DFT results

MoO2(acac)2 adsorbed on Mo(110) precovered with 11.4 Si per nm², 1.75 nm² cell, acac: acetylacetonate by optB88-vdW//rev-vdW-DF2 (remark: the same calculation in rev-vdW-DF2 missed its lab check on clean surfaces; an adsorbed state may be short-lived; it binds differently on the clean surface) => weakening of adsorption relative to the clean surface (positive if weaker) 2.60 eV
H2 adsorbed on a (0001) ruthenium surface already carrying 2.5 acetylacetonate groups per square nanometer, 1.59 nm² cell, acac: acetylacetonate by r2SCAN+rVV10//rev-vdW-DF2 (remark: the same calculation in rev-vdW-DF2 missed its lab check on clean surfaces; it may split as it lands; the clean surface's cell may differ in width) => weakening of adsorption relative to the clean surface (positive if weaker) 0.12 eV